Task: estimate the PBEsol on HSE06 geometries result for a defect pair of Cr at an interstitial site and a substitutional Al dopant (Cr_i–Al_Si) in silicon-I (charge 0, spin 5/2, about C3v symmetry, nucleus: Si with 4 Si at 2.36 Å, 4.53 Å from the atom with the most spin, mean of 3 alike).
Answer: local spin population from Voronoi analysis 0.011 electrons